With DFT (PBE), we obtain for Sn2Ge3SiN8 in C2, #5 (+2.4% biaxial strain parallel to (001)) a longest Si–neighbour distance in the first coordination sphere of 1.791 Å and a (001) out-of-plane strain of -1.512 %.
Calculations on Sn3GeSi2N8 in Imm2 (-2.4% biaxial strain in the (010) plane) with DFT (PBEsol) yield a longest Si–neighbour distance in the first coordination sphere of 2.015 Å and a (010) out-of-plane strain of 1.386 %.
Calculations on BaHfInSi2 in Cmmm, #65 (pressure: 1 GPa) with DFT (PBE) yield a longest Si–neighbour distance in the first coordination sphere of 2.814 Å and a volume strain ε_V of -1.747 %.
Calculations on Tl6SiGeF14 in Cmmm, #65 with r2SCAN meta-GGA yield a longest Si–neighbour distance in the first coordination sphere of 1.701 Å.
With DFT (PBE), we obtain for PdNi3GeSi3 in Pm (+2% uniaxial strain along [010]) a longest Si–neighbour distance in the first coordination sphere of 2.685 Å and a mean ε_trans of -0.908 %.
With DFT-LDA, we obtain for Ti4Si3Ge in Cmmm, #65 a longest Si–neighbour distance in the first coordination sphere of 2.823 Å.
Calculations on Pt2GeSi in Pmn2_1, #31 (+3% biaxial strain parallel to (001)) with DFT (PBE) yield a longest Si–neighbour distance in the first coordination sphere of 2.730 Å and a (001) out-of-plane strain of -2.958 %.
Calculations on ZrTaTi2Si4 in Pmmm (at 4 GPa) with DFT (PBEsol) yield a longest Si–neighbour distance in the first coordination sphere of 2.919 Å and a volume strain ε_V of -2.661 %.
Calculations on CoNi2Si6 in Immm (-1.5% biaxial strain in the (001) plane) with DFT (PBEsol) yield a longest Si–neighbour distance in the first coordination sphere of 2.325 Å and a (001) out-of-plane strain of 1.172 %.
Calculations on SnGe3Si2N8 in Pm (+1.6% uniaxial strain along [100]) with DFT (PBEsol) yield a longest Si–neighbour distance in the first coordination sphere of 1.808 Å and a mean ε_trans of -0.617 %.
Calculations on orthorhombic tridymite (SiO2) in C2221 (-0.8% biaxial strain in the (100) plane) with DFT (PBEsol) yield a longest Si–neighbour distance in the first coordination sphere of 1.622 Å and a (100) out-of-plane strain of -0.478 %.
With DFT (PBE), we obtain for Pt4Pd2Si3 in Amm2, #38 a longest Si–neighbour distance in the first coordination sphere of 2.926 Å.
With r2SCAN meta-GGA, we obtain for GeSi3O8 in Fmm2, #42 (pressure: 12 GPa) a longest Si–neighbour distance in the first coordination sphere of 1.585 Å and a volume strain ε_V of -8.383 %.
Calculations on gamma-Ca2SiO4 in Pnma, #62 (+2% biaxial strain parallel to (100)) with DFT (PBEsol) yield a longest Si–neighbour distance in the first coordination sphere of 1.668 Å and a (100) out-of-plane strain of -2.053 %.
With DFT (PBEsol), we obtain for SiGe5N8 in Cc (-1.6% biaxial strain in the (001) plane) a longest Si–neighbour distance in the first coordination sphere of 1.746 Å and a (001) out-of-plane strain of 1.070 %.
Calculations on SnSiO4 in P2_1, #4 (pressure: 1.5 GPa) with DFT (PBE) yield a longest Si–neighbour distance in the first coordination sphere of 1.645 Å and a volume strain ε_V of -12.14 %.
Calculations on C54 TiSi2 in Fddd, #70 with DFT (PBEsol) yield a longest Si–neighbour distance in the first coordination sphere of 2.766 Å.
Calculations on Pd2GeSi in Pmn2_1, #31 (-2% biaxial strain parallel to (010)) with DFT (PBEsol) yield a longest Si–neighbour distance in the first coordination sphere of 2.876 Å and a (010) out-of-plane strain of 2.451 %.
Calculations on Ti2SiGe in Pmmm, #47 with DFT (PBEsol) yield a longest Si–neighbour distance in the first coordination sphere of 2.877 Å.
Calculations on TiTaGeSi3 in C2 (-1.2% biaxial strain in the (100) plane) with DFT (PBE) yield a longest Si–neighbour distance in the first coordination sphere of 3.295 Å and a (100) out-of-plane strain of 0.526 %.
Calculations on GeSi2N4 in Cc, #9 (uniaxial strain ∥ [010]: -0.8%) with DFT (PBE) yield a longest Si–neighbour distance in the first coordination sphere of 1.785 Å and a mean ε_trans of 0.203 %.
Calculations on CoNiSi4 in C2/m, #12 (uniaxial strain ∥ [001]: +1.5%) with DFT (PBE) yield a longest Si–neighbour distance in the first coordination sphere of 2.780 Å and a mean ε_trans of -0.441 %.
With DFT (PBE), we obtain for TiZr2TaSi4 in Pmm2, #25 (uniaxial strain ∥ [010]: +1.6%) a longest Si–neighbour distance in the first coordination sphere of 3.102 Å and a mean ε_trans of -0.704 %.
With r2SCAN meta-GGA, we obtain for GeSiO4 in P21 (at 4 GPa) a longest Si–neighbour distance in the first coordination sphere of 1.624 Å and a volume strain ε_V of -12.14 %.